First-principles data

When a neutral cadmium-on-zinc antisite (site 3 of 3) in CdZnO₂ (space group P3m1) (36-atom host supercell) is calculated with DFT (PBEsol), the average outward displacement of the defect's nearest neighbors is 0.178 angstrom and the maximum change in position of a host atom is 0.188 angstrom.
We ran DFT (PBEsol) on the neutral nitrogen vacancy in Nb₂CN (space group Pmmn) (32-atom host supercell) and found that its average outward displacement of the defect's nearest neighbors is -0.024 angstrom and its maximum change in position of a host atom is 0.066 angstrom.
When a neutral Te-on-Se antisite (site 2 of 2) in Ge4SSe2Te (space group Pm) (32-atom cell) is calculated with rev-vdW-DF2, the average outward displacement of the defect's nearest neighbors is 0.143 angstrom and the maximum change in position of a host atom is 0.149 angstrom.
When the neutral nitrogen vacancy (next to 4 Al) in GaAlNP (space group P3m1) (biaxially strained by -1% in the (0001) plane (ordered-cell indices), supercell of 32 atoms) is calculated with DFT-LDA, the average outward displacement of the defect's nearest neighbors is 0.012 angstrom and the maximum change in position of a host atom is 0.225 angstrom.
When a neutral Na vacancy in Na3OCl (space group Pm-3m) (35-atom cell) is calculated with DFT (r2SCAN), the average outward displacement of the defect's nearest neighbors is 0.045 angstrom and the maximum change in position of a host atom is 0.456 angstrom.
We ran DFT (r2SCAN) on the neutral germanium vacancy in LaIr₃Ge₂ (space group P6/mmm) (36-atom host supercell) and found that its average outward displacement of the defect's nearest neighbors is -0.007 angstrom and its maximum change in position of a host atom is 0.108 angstrom.
We ran DFT (PBE) on a neutral Al vacancy (site 2 of 4) in Ta3Al5 (space group Pmmm) (32-atom cell) and found that its average outward displacement of the defect's nearest neighbors is -0.045 angstrom and its maximum change in position of a host atom is 0.120 angstrom.
We ran DFT (PBEsol) on a neutral O vacancy in O3-NaCoO2 (space group R-3m) (28-atom cell) and found that its average outward displacement of the defect's nearest neighbors is -0.045 angstrom and its maximum change in position of a host atom is 0.057 angstrom.
We ran DFT (PBE) on the neutral molybdenum vacancy in WMoSi₄ (space group Pmmn) (24-atom host supercell) and found that its average outward displacement of the defect's nearest neighbors is -0.050 angstrom and its maximum change in position of a host atom is 0.068 angstrom.
We ran DFT (PBE) on the neutral nickel vacancy (site 1 of 2) in CoNi₃Si₈ (space group C2/m) (36-atom host supercell) and found that its average outward displacement of the defect's nearest neighbors is -0.118 angstrom and its maximum change in position of a host atom is 0.152 angstrom.
When the neutral tungsten vacancy (next to 6 Te) in WSTe (space group P-6m2) (24-atom simulation cell, -1.2% equibiaxial strain parallel to (0001)) is calculated with PBE+D3(BJ), the average outward displacement of the defect's nearest neighbors is -0.096 angstrom and the maximum change in position of a host atom is 0.096 angstrom.
When the neutral tellurium vacancy in GeTe (space group Cm) (32-atom simulation cell, -1.6% equibiaxial strain parallel to (10-10)) is calculated with DFT (PBEsol), the average outward displacement of the defect's nearest neighbors is -0.142 angstrom and the maximum change in position of a host atom is 0.630 angstrom.